Compound & Case & Method & Remark & Result \\
\hline
gaseous Y(OH)(OiPr)2 & name: hydroxodiisopropoxoyttrium & r2SCAN-D4//ωB97X-D3(BJ) & not checked against measurements & ionisation energy (vertical) 8.30 eV; adiabatic ionization potential 8.18 eV; EA_v 0.36 eV; EA_ad 0.56 eV; vertical detachment energy of the anion 0.71 eV \\
gaseous NiClBr & name: bromochloronickel & r2SCAN-D4//ωB97X-D3(BJ) & not checked against measurements; this method's vertical and adiabatic electronic energies are in an impossible order, so at least one is poor & ionisation energy (vertical) 10.40 eV \\
gaseous Mn(SiH3)(CO)5 & name: pentacarbonyl(silyl)manganese & ωB97M-V//ωB97X-D3(BJ) & not checked against measurements; the double hybrid and the other functionals disagree & ionisation energy (vertical) 8.83 eV; adiabatic ionization potential 8.35 eV \\
gaseous Pd(NH2)(acac) & name: (acetylacetonato)(amido)palladium & PBE0-D3(BJ)//ωB97X-D3(BJ) & not checked against measurements & ionisation energy (vertical) 8.05 eV; adiabatic ionization potential 7.32 eV; EA_v 0.90 eV; EA_ad 1.46 eV; vertical detachment energy of the anion 2.08 eV \\
gaseous NbF4(OiPr) & name: tetrafluoro(isopropoxo)niobium & r2SCAN-D4//ωB97X-D3(BJ) & not checked against measurements & ionisation energy (vertical) 11.22 eV; EA_v 0.47 eV; EA_ad 1.21 eV; vertical detachment energy of the anion 1.75 eV \\
gaseous NbCl5(SMe2) & name: pentachloro(dimethyl sulfide)niobium & B2GP-PLYP-D3(BJ)//ωB97X-D3(BJ) & not checked against measurements & ionisation energy (vertical) 9.85 eV; EA_v 2.39 eV; EA_ad 2.80 eV; vertical detachment energy of the anion 3.00 eV \\
gaseous Pt(OH)(acac) & name: (acetylacetonato)(hydroxo)platinum & B2GP-PLYP-D3(BJ)//ωB97X-D3(BJ) & not checked against measurements & ionisation energy (vertical) 8.29 eV; adiabatic ionization potential 7.79 eV; EA_v 1.10 eV; EA_ad 1.61 eV \\
gaseous ZrF4(OH2) & name: aquatetrafluorozirconium & CCSD(T)//ωB97X-D3(BJ) & not checked against measurements & ionisation energy (vertical) 14.20 eV; EA_v 0.14 eV; adiabatic EA (anion relaxes to weakly associated fragments) 0.31 eV; VDE of the anion (dissociated into weakly bound fragments) 2.35 eV \\
gaseous triaz & name: the neutral radical of the 1,3-diisopropyltriazenido ligand & CCSD(T)//ωB97X-D3(BJ) & not checked against measurements & ionisation energy (vertical) 7.92 eV; EA_v 1.29 eV; vertical detachment energy of the anion 2.36 eV \\
gaseous RhCp(CO)(thf) & name: carbonyl(cyclopentadienyl)(tetrahydrofuran)rhodium & ωB97M-V//ωB97X-D3(BJ) & not checked against measurements & ionisation energy (vertical) 6.32 eV; adiabatic ionization potential 5.93 eV; adiabatic EA (anion relaxes to weakly associated fragments) 0.82 eV \\
gaseous ScCl2(NMe2) & name: dichloro(dimethylamido)scandium & B2GP-PLYP-D3(BJ)//ωB97X-D3(BJ) & not checked against measurements & ionisation energy (vertical) 8.91 eV; adiabatic ionization potential 8.28 eV; EA_v 0.79 eV; EA_ad 1.01 eV; vertical detachment energy of the anion 1.19 eV \\
gaseous Fe(CO)(NO)2 & name: carbonyldinitrosyliron & CCSD(T)//ωB97X-D3(BJ) & not checked against measurements & ionisation energy (vertical) 7.76 eV; adiabatic ionization potential 7.44 eV; EA_v 1.35 eV; EA_ad 1.66 eV; vertical detachment energy of the anion 1.67 eV \\
gaseous SbCl2(OSiMe3) & name: dichloro(trimethylsiloxo)antimony & CCSD(T)//ωB97X-D3(BJ) & not checked against measurements & ionisation energy (vertical) 10.32 eV; adiabatic ionization potential 9.30 eV; EA_ad 1.52 eV; vertical detachment energy of the anion 3.21 eV \\
gaseous Mg(iPr)2 & name: diisopropylmagnesium & ωB97M-V//ωB97X-D3(BJ) & not checked against measurements & ionisation energy (vertical) 7.59 eV; adiabatic ionization potential 7.13 eV; EA_ad 0.17 eV; vertical detachment energy of the anion 0.61 eV \\
gaseous AlMe2(NC4H8) & name: dimethyl(pyrrolidino)aluminium & ωB97M-V//ωB97X-D3(BJ) & - & ionisation energy (vertical) 8.05 eV \\
gaseous Pt(CO)3(CNMe) & name: tricarbonyl(methyl isocyanide)platinum & r2SCAN-D4//ωB97X-D3(BJ) & not checked against measurements & ionisation energy (vertical) 8.37 eV; adiabatic ionization potential 7.48 eV; adiabatic EA (anion relaxes to weakly associated fragments) 1.07 eV; VDE of the anion (dissociated into weakly bound fragments) 2.04 eV \\